Computed values

[HSEsol] ordered AlP0.5As0.5 (#31), in the Ga2PAs lattice: calculated Eg^dir = 2.310 eV
[GGA-PBE] CdPb3SeTe3 (#123) (remark: doubtful): density of states within about 0.2 eV of the Fermi energy = 0.083 states/eV per atom
[GGA-PBEsol] Fe3TeO6 (R3): net magnetic moment μ = 0.41 μB per atom
[GGA-PBEsol] WCu (#51), in the WIr lattice: nearest-neighbor distance averaged over all atoms = 2.667 Å, average Cu-site bond length (12 nearest neighbors) = 2.750 Å